Simulation summary

crystal, space group, system, theory, remark, result
ilmenite-type MgSnO3, "R-3, No. 148", -, DFT (PBE), -, average electron effective mass 0.26 m₀
Ga4TeSe3, "P2/m, No. 10", +3% biaxial strain in the (001) plane, r2SCAN+D3(BJ), -, calculated band gap 0.55 eV
WCoGe, "P3112, No. 151", -, BLYP, -, V/N 14.6 Å3/atom
Bi2SeTe2, -, freestanding sheet, optB88-vdW, doubtful, conduction band minimum below the vacuum level 5.09 eV